[r2SCAN+rVV10] Sn3IrS8 (R-3m), (0001) surface, ending in S over 3 S: cleavage energy per unit area = 20.7 meV/Å^2, isotropic part of the surface stress tensor (positive for tension) = 0.3 N/m
[r2SCAN+rVV10] AuTaTe5 (gold tantalum telluride) (Cmcm), (0 1 0)-oriented surface, Te termination above 4 Te: cleavage energy per unit area = 20.4 meV/Å^2, isotropic part of the surface stress tensor (positive for tension) = 0.0 N/m